Computed values

| compound | system | functional | boron–oxygen separation along the bond to the leaving group [Å] | imaginary frequency magnitude [cm⁻¹] |
|---|---|---|---|---|
| third transition state in the aqueous cleavage of the B-O bond of B(OH)2-OSi(OH)3 (a cluster model of borosilicate glass) by water (helped by H2PO4⁻) | 3 further explicit waters, etchant at 1 mol/L, associative path; at this point: B-O breaks and H transfer | B3LYP-D4/C-PCM | 1.606 | 788 |